Computed values

Within PBEsol+D3(BJ), SrLiAs (P63/mmc) is found to have an effective mass of electrons of 0.39 mₑ.
Within r2SCAN+D3(BJ), PbAl2Br6 (R3) is found to have an effective mass of electrons of 1.67 mₑ.
ThK2GeSeS3 (Pm) was studied in r2SCAN meta-GGA, where its effective mass of electrons equals 0.86 mₑ.
In2Sc2YN5 (I4/mmm) was studied in HSE06 hybrid DFT, where its effective mass of electrons equals 0.37 mₑ.